Simulation summary

At the ωB97M-V//ωB97X-D3(BJ) level, gaseous FeI2 (name: iron diiodide) (remark: not checked against measurements) shows an adiabatic electron affinity EA_ad of 2.51 eV.